When triclinic AgV₂O₆ (space group P1̄) is calculated with harmonic phonons in HSE06 (with PBEsol+U's Born charges), the first moment of the normalized HSE06 phonon DOS is 398 cm⁻¹, the HSE06 zero-point energy is 74.0 meV atom⁻¹, the lowest phonon frequency at cell-doubling wavevectors (HSE06, negative if imaginary) is 42 cm⁻¹, the HSE06 maximum phonon frequency ω_max is 1037 cm⁻¹, the average O force constant calculated with the HSE06 hybrid functional is 259 N/m and the HSE06 oxygen phonon band center is 441 cm⁻¹. When mullite-type Al₅O₆(BO₃) is calculated with harmonic phonons in HSE06 (as a correction to r²SCAN's), the first moment of the normalized HSE06 phonon DOS is 539.5 cm⁻¹, the HSE06 zero-point energy is 100.3 meV atom⁻¹, the lowest phonon frequency at cell-doubling wavevectors (HSE06, negative if imaginary) is 90 cm⁻¹ and the maximum phonon frequency (HSE06) is 1456 cm⁻¹. When GaCrO3 (space group C2/c) is calculated with harmonic phonons in HSE06 (as a correction to r²SCAN's, with PBEsol+U's Born charges), the first moment of the normalized HSE06 phonon DOS is 419 cm⁻¹, the HSE06 zero-point energy is 77.9 meV atom⁻¹, the lowest phonon frequency at cell-doubling wavevectors (HSE06, negative if imaginary) is 85 cm⁻¹, the HSE06 maximum phonon frequency ω_max is 802 cm⁻¹, the HSE06 rms displacement of Ga along one axis at 0 K is 0.0354 Å and the average Ga force constant calculated with the HSE06 hybrid functional is 366.2 N/m. We ran harmonic phonons in HSE06 (as a correction to r²SCAN's, with PBEsol+U's Born charges) on double perovskite Ba₂MnMoO₆ (space group Fm3̄m) and found that its first moment of the normalized HSE06 phonon DOS is 291 cm⁻¹, its HSE06 zero-point energy is 54.0 meV atom⁻¹, its lowest phonon frequency at cell-doubling wavevectors (HSE06, negative if imaginary) is 77 cm⁻¹, its HSE06 maximum phonon frequency ω_max is 803 cm⁻¹, its HSE06 rms displacement of O along one axis at 0 K is 0.0619 Å and its average O force constant calculated with the HSE06 hybrid functional is 169 N/m. We ran harmonic phonons in HSE06 (as a correction to r²SCAN's) on monoclinic Al₁₀Si₂O₁₉ (space group Pm) and found that its first moment of the normalized HSE06 phonon DOS is 511 cm⁻¹, its HSE06 zero-point energy is 95.1 meV atom⁻¹, its lowest phonon frequency at cell-doubling wavevectors (HSE06, negative if imaginary) is 39 cm⁻¹, its HSE06 maximum phonon frequency ω_max is 1260 cm⁻¹, its HSE06 rms displacement of O along one axis at 0 K is 0.0525 Å and its average O force constant calculated with the HSE06 hybrid functional is 332 N/m. When orthorhombic Li₂CdGeS₄ (space group Pmn2₁) is calculated with harmonic phonons in HSE06 (as a correction to r²SCAN's), the first moment of the normalized HSE06 phonon DOS is 244 cm⁻¹, the HSE06 zero-point energy is 45.3 meV atom⁻¹, the lowest phonon frequency at cell-doubling wavevectors (HSE06, negative if imaginary) is 35 cm⁻¹, the HSE06 maximum phonon frequency ω_max is 440 cm⁻¹, the HSE06 rms displacement of Ge along one axis at 0 K is 0.042 Å and the average Ge force constant calculated with the HSE06 hybrid functional is 280 N/m. When monoclinic AgRhS₂ (space group P2₁/m) is calculated with harmonic phonons in HSE06 (as a correction to r²SCAN's), the first moment of the normalized HSE06 phonon DOS is 236 cm⁻¹, the HSE06 zero-point energy is 44.0 meV atom⁻¹, the lowest phonon frequency at cell-doubling wavevectors (HSE06, negative if imaginary) is 23 cm⁻¹, the HSE06 maximum phonon frequency ω_max is 417 cm⁻¹ and the average Ag force constant calculated with the HSE06 hybrid functional is 82.5 N/m. When rhombohedral CaSn(BO₃)₂ (space group R3̄) is calculated with harmonic phonons in HSE06 (as a correction to r²SCAN's), the first moment of the normalized HSE06 phonon DOS is 536 cm⁻¹, the HSE06 zero-point energy is 99.7 meV atom⁻¹, the lowest phonon frequency at cell-doubling wavevectors (HSE06, negative if imaginary) is 80 cm⁻¹ and the maximum phonon frequency (HSE06) is 1416 cm⁻¹. We ran harmonic phonons in HSE06 (with PBEsol+U's Born charges) on rhombohedral Y₃VO₆ (space group R3̄) and found that its first moment of the normalized HSE06 phonon DOS is 333 cm⁻¹, its HSE06 zero-point energy is 61.9 meV atom⁻¹, its lowest phonon frequency at cell-doubling wavevectors (HSE06, negative if imaginary) is 80 cm⁻¹, its HSE06 maximum phonon frequency ω_max is 664 cm⁻¹, its HSE06 rms displacement of O along one axis at 0 K is 0.0553 Å and its average O force constant calculated with the HSE06 hybrid functional is 172 N/m. We ran harmonic phonons in HSE06 (with PBEsol+U's Born charges) on corundum-type vanadium trioxide and found that its first moment of the normalized HSE06 phonon DOS is 391 cm⁻¹, its HSE06 zero-point energy is 72.8 meV atom⁻¹, its lowest phonon frequency at cell-doubling wavevectors (HSE06, negative if imaginary) is 134 cm⁻¹, its HSE06 maximum phonon frequency ω_max is 722 cm⁻¹, its HSE06 rms displacement of V along one axis at 0 K is 0.0369 Å and its average V force constant calculated with the HSE06 hybrid functional is 296 N/m. We ran harmonic phonons in HSE06 (as a correction to r²SCAN's) on huntite-type neodymium gallium borate and found that its first moment of the normalized HSE06 phonon DOS is 541 cm⁻¹, its HSE06 zero-point energy is 100.6 meV atom⁻¹, its lowest phonon frequency at cell-doubling wavevectors (HSE06, negative if imaginary) is 49 cm⁻¹, its HSE06 maximum phonon frequency ω_max is 1462 cm⁻¹, its HSE06 rms displacement of O along one axis at 0 K is 0.0547 Å and its average O force constant calculated with the HSE06 hybrid functional is 358 N/m. We ran harmonic phonons in HSE06 (as a correction to r²SCAN's) on BaLa2O4 (space group Pnma) and found that its first moment of the normalized HSE06 phonon DOS is 224 cm⁻¹, its HSE06 zero-point energy is 41.7 meV atom⁻¹, its lowest phonon frequency at cell-doubling wavevectors (HSE06, negative if imaginary) is 30 cm⁻¹, its HSE06 maximum phonon frequency ω_max is 556 cm⁻¹, its HSE06 rms displacement of O along one axis at 0 K is 0.0653 Å and its average O force constant calculated with the HSE06 hybrid functional is 97 N/m. When Zn2GeSiN4 (space group P21) is calculated with harmonic phonons in HSE06 (as a correction to r²SCAN's), the first moment of the normalized HSE06 phonon DOS is 462.7 cm⁻¹, the HSE06 zero-point energy is 86.1 meV atom⁻¹, the lowest phonon frequency at cell-doubling wavevectors (HSE06, negative if imaginary) is 103 cm⁻¹ and the maximum phonon frequency (HSE06) is 961 cm⁻¹.